We ran r²SCAN+rVV10 on the reaction As-As + HF → As-F + H-As of one molecule with one As-As bond in amorphous As2Se3 network (at one 2.46 Å bond picked as typical, with the attacked As bonded to 2 Se and 1 As, and the leaving As to 2 Se and 1 As at angles of 88° and 105° to the bond, in the product) (remark: a learned potential made the glass) and found that its As(attacked)–As(leaving) distance is 3.86 Å, its As–F distance (attacked atom to the molecule's F) is 1.82 Å, its interatomic distance between the reacting molecule's F and the migrating H is 4.36 Å and its r(leaving As···transferred H) is 1.53 Å. When an O atom (bonded to 1 Ga and 3 Zn at 1.90 to 2.22 Å) in amorphous Ga-Zn oxide (Ga:Zn = 1:1) (defect-free, quenched sample 6) is calculated with HSE06 on r²SCAN geometries (remark: such values missed their lab check; a learned potential made the glass), the ¹⁷O NMR quadrupolar coupling parameter C_Q is -2.33 MHz. We ran r2SCAN on an O atom (bonded to 2 In, 1 Ga and 1 Zn; to 1 In, 1 Ga and 1 Zn without the defect; 3.90 Å from the defect) at an O vacancy holding one H (charge -1; as H on metal; the missing O was bonded to 2 Ga; nearest metals Ga at 1.9 Å, Ga at 2.3 Å, Zn at 2.6 Å, Ga at 2.9 Å and Zn at 3.0 Å) in amorphous In-Ga-Zn oxide (In:Ga:Zn = 1:4:1) (remark: such values missed their lab check; a learned potential made the glass; metals trap two of the electrons, and in HSE06 such forms are almost never as stable as charge +1; the sign means little, as η is near 1) and found that its ¹⁷O NMR quadrupolar coupling parameter C_Q is -3.44 MHz and its asymmetry parameter of the nuclear quadrupole interaction is 0.94. We ran r²SCAN on HSE06 geometries on Ni at the Hf position (Ni_Hf) in hafnon (hafnium silicate) (charge -1, spin 3/2, about Cs symmetry, nucleus: O with 1 Si at 1.62 Å, 1 Ni at 2.13 Å and 1 Hf at 2.21 Å, 2.13 Å from the atom with the most spin) (remark: in a test radical the isotropic part was over 25% off the all-electron value) and found that its ¹⁷O A_iso is -18.8 MHz and its uniaxial hyperfine constant b of the oxygen-17 nucleus (A∥ = a + 2b) is -3.75 MHz. We ran r²SCAN on r²SCAN+rVV10 geometries on a W atom (bonded to 5 Cl, and to 3 Rh of the surface) of intact adsorbed WCl5 on bare Rh(111) (coverage 1.01 per nm²) (remark: includes a rearrangement of the slab; may be in another magnetic state; at best metastable, as a reacted form is lower) and found that its net Bader charge of the tungsten atom in the ground state is 1.78 e, its net Bader charge of the core-ionized tungsten atom, core-hole charge included is 1.31 e and its increase in the adsorbate's Bader electron population with the core hole (an overestimate of the charge transfer) is 1.26. When a surface As atom (bonded to 3 Ga, and to C of the adsorbate; 0.5 Å below the adsorbate-free surface's top heavy atom) beside intact adsorbed hexafluorobutadiene on bare GaAs(110) surface (areal coverage of 0.74 per square nanometer) is calculated with HSE06 ΔSCF on r²SCAN+rVV10 geometries (remark: its lab check passed, but had no case like this; its calibration, in a metal, may not carry over), the BE(As 3d5/2) relative to E_vac of the surface prior to adsorption (single-line experimental calibration) is 46.52 eV. We ran r²SCAN with HSE06 band edges on Hf at the Mg position (Hf_Mg) in ordered Mg0.5Zn0.5O in Pmc21 (ordered alloy, at the chemical-potential limit that minimizes the defect formation energy, μ_Hf = -4.84 eV and μ_Mg = -2.66 eV referenced to the elements) (remark: the host itself is unstable; the chemical potentials are unsure; not checked against measurements) and found that its defect formation energy ΔHD,q (q = +2, EF = EV) is -4.45 eV and its formation energy for EF in the middle of the band gap is -0.59 eV. When the reaction 2 Ru(Me-amd)2(CO)2(g) + 3 SiH4(g) → Ru2Si3(s) + 4 CH3NCCH2(g) + 2 C2H4(g) + 4 CO(g) + 4 H2(g) + 4 NH3(g) (Me-amd: N,N'-dimethylacetamidinate) is calculated with ωB97M-V with measured sublimation enthalpies and rev-vdW-DF2's formation energy of the solid (remark: this method missed its lab check), the heat of reaction at 298 K (ΔH) is 3.31 eV. We ran r²SCAN ΔSCF on r²SCAN+rVV10 geometries on a C atom (bonded to O and 2 C; one of 2 alike) of intact adsorbed acetylacetone (enol) on hydroxylated α-Al2O3(0001) surface with 5.1 terminal and 5.1 bridging OH groups per nm² (areal coverage of 0.73 per square nanometer) (remark: not checked against measurements; a bond of the surface opens; less sure, as electrons probably drifted into a level that the hole pulls down) and found that its carbon 1s core-level binding-energy shift relative to C bonded to O and 2 C in gaseous Hacac, C-O 1.25 Å, C-C 1.43 to 1.50 Å is 0.85 eV and its final-state (screening) part of the C 1s shift (relative to C bonded to O and 2 C in gaseous Hacac, C-O 1.25 Å, C-C 1.43 to 1.50 Å) is -1.14 eV. We ran RPBE//rev-vdW-DF2 on the decomposition of surface-bound SiH3Cl to surface-bound SiH2Cl and H on Si-terminated MnP-type RhSi(011) (b < a < c) bearing a Cl precoverage of 8.8 per nm² (supercell area of 1.58 nm²) and found that its energy of the activated complex relative to the reactant in the gas phase is 1.76 eV. When the P-Ca pair (P_N–Ca_Ga) in hexagonal gallium nitride (N↑ − N↓ equivalent to 1 μB at q = 0 and 0 μB at q = -1) is calculated with DD-r²SCAN (remark: the pair isn't bound at some charges; such values missed their lab check), the energy released on relaxing charge state 0 from the equilibrium geometry of charge state -1 to its own is 0.53 eV, the SHR in charge state 0, from the geometry of charge state -1 is 16, the 1D effective phonon energy ħΩ, charge 0, 0/-1 CCD is 27 meV, the energy released on relaxing charge state -1 from the equilibrium geometry of charge state 0 to its own is 0.58 eV, the SHR in charge state -1, from the geometry of charge state 0 is 18 and the 1D effective phonon energy ħΩ, charge -1, 0/-1 CCD is 27 meV. We ran DD-r²SCAN on W at the Ti position (W_Ti) in rutile (titanium dioxide) (N↑ − N↓ equivalent to 0 μB at q = +2 and 1 μB at q = +1) (remark: depends on the cell's size; the host also self-traps holes; from an extrapolated curve; such barriers missed their lab check, and real ones can be far lower) and found that its Marcus hole-capture barrier, q = +1 is 1.12 eV.